We ran r²SCAN+rVV10 shifted to the HSE06 gap on Na3Sc3PaSe8 in R-3m and found that its real part of the refractive index at 589 nm with the electric field perpendicular to c is 2.43 and its refractive index at 589 nm for light polarized along c is 2.31.

When TlPdTc2O8 in P-1 is calculated with r²SCAN shifted to the HSE06 gap, the principal refractive index at 589 nm approximately along b* is 2.57, the principal refractive index at 589 nm (6° from a) is 2.43 and the refractive index n for 589 nm light polarised at 8° to the c axis is 2.61.

When Cs2NaLiTe2 in Ibam is calculated with r²SCAN+rVV10 shifted to the HSE06 gap, the refractive index n along [100] at λ = 589 nm is 2.22, the index of refraction along b at a wavelength of 589 nm is 2.21 and the refractive index at 589 nm for light polarized along c is 2.22.

Experimentally, GeO2 (quartz type, P3121) has a refractive index of 1.724 (single crystal, at 589 nm, along c). Experimentally, GeO2 (α-quartz type, P3121) has a refractive index of 1.695 (in the basal plane). When germanium oxide in I-42d is calculated with r²SCAN shifted to the HSE06 gap, the real part of the refractive index at 589 nm with the electric field perpendicular to c is 1.62 and the refractive index at 589 nm for light polarized along c is 1.59.

When C16H20MnN10O4S2 in P-1 is calculated with r²SCAN+rVV10 shifted to the HSE06 gap, the refractive index n for 589 nm light polarised at 52° to the c axis is 1.51, the refractive index n for 589 nm light polarised at 57° to the c axis is 1.83 and the principal refractive index at 589 nm (32° from a) is 2.11.

When Al2CO (hexagonal, P63mc) is measured, the refractive index is 2.11 (at 589 nm, in the basal plane) and the refractive index is 2.16 (at 589 nm, along c). We ran r²SCAN shifted to the HSE06 gap on Al2CO in Pna21 and found that its refractive index n along [100] at λ = 589 nm is 2.22, its index of refraction along b at a wavelength of 589 nm is 2.22 and its refractive index at 589 nm for light polarized along c is 2.27.

When Rb2Ga4O7 in P-31m is calculated with r²SCAN shifted to the HSE06 gap, the real part of the refractive index at 589 nm with the electric field perpendicular to c is 1.88 and the refractive index at 589 nm for light polarized along c is 1.85.

We ran r²SCAN shifted to the HSE06 gap on Bi4MgO8 in P-1 and found that its 589 nm refractive index along an indicatrix axis inclined at 45° to b is 2.71, its refractive index n for 589 nm light polarised at 34° to the c axis is 2.93 and its principal refractive index at 589 nm (12° from a) is 3.21.